First-principles data

- Sn3CGe2 (space group Cm): GGA-PBEsol average first-shell bond length around the Sn site 2.427 angstrom